Calculated properties

[DFT (PBE)] WZr2TiSi4 in Pm, on the lattice of HfZr2TiSi4: density of electronic states g(E) within roughly 0.2 eV on either side of the Fermi level = 0.580 states/eV per atom
[DFT (PBE)] MoWN2 in P-3m1, -4.5% uniaxial strain along [1-100], other dimensions held: density of electronic states g(E) within roughly 0.2 eV on either side of the Fermi level = 0.452 states/eV per atom, mean Fermi velocity ⟨vF⟩ = 7.218 10⁵ m/s, energy relative to the unstrained structure = 42.90 meV/atom, uniaxial tensile stress (negative in compression) = -31.24 GPa
[LDA+SOC] GaMg6Sb in P-6m2: density of electronic states g(E) within roughly 0.2 eV on either side of the Fermi level = 0.408 states/eV per atom
[DFT (PBEsol)] Ta2W in P-3m1, on the lattice of WMo2: density of electronic states g(E) within roughly 0.2 eV on either side of the Fermi level = 0.865 states/eV per atom
[DFT (PBE)] NbRbF3 in Pm-3m: density of electronic states g(E) within roughly 0.2 eV on either side of the Fermi level = 1.247 states/eV per atom
[DFT (PBEsol)] TaSi3CGe3 in Pmm2: density of electronic states g(E) within roughly 0.2 eV on either side of the Fermi level = 0.264 states/eV per atom
[WC] Hf4PtZn in C2/m, on the lattice of Hf4PtCd: density of electronic states g(E) within roughly 0.2 eV on either side of the Fermi level = 0.655 states/eV per atom
[PBE+D3] HgLiB2C2 in P-3m1: density of electronic states g(E) within roughly 0.2 eV on either side of the Fermi level = 0.231 states/eV per atom
[GFN1-xTB (tight binding)] SnGe5Si2 in R3m, +1.5% biaxial strain in the (0001) plane: density of electronic states g(E) within roughly 0.2 eV on either side of the Fermi level = 0.052 states/eV per atom, energy relative to the unstrained structure = 4.198 meV/atom, mean in-plane stress σ∥ (positive = tensile) = 1.802 GPa
[PBE+D4] AlCuNaS3 in Imm2: density of electronic states g(E) within roughly 0.2 eV on either side of the Fermi level = 0.326 states/eV per atom
[DFT (PBEsol)] FeCo2 in P-6m2, at 4 GPa (remark: doubtful): density of electronic states g(E) within roughly 0.2 eV on either side of the Fermi level = 1.302 states/eV per atom, spin polarisation near the Fermi level = -9.24 %
[DFT (PBE)] cubic Laves phase Zn2Hf: density of electronic states g(E) within roughly 0.2 eV on either side of the Fermi level = 1.145 states/eV per atom
[SCAN] PtPbSi in F-43m: density of electronic states g(E) within roughly 0.2 eV on either side of the Fermi level = 0.374 states/eV per atom, mean Fermi velocity ⟨vF⟩ = 8.435 10⁵ m/s
[DFT (LDA)] Mg2SbTe2 in P63/mmc (remark: doubtful): density of electronic states g(E) within roughly 0.2 eV on either side of the Fermi level = 0.902 states/eV per atom
[optB88-vdW] AuF in Fm-3m: density of electronic states g(E) within roughly 0.2 eV on either side of the Fermi level = 0.879 states/eV per atom, mean Fermi velocity ⟨vF⟩ = 2.425 10⁵ m/s
[BLYP] Ir4TiZr in F-43m, at 20 GPa: density of electronic states g(E) within roughly 0.2 eV on either side of the Fermi level = 1.028 states/eV per atom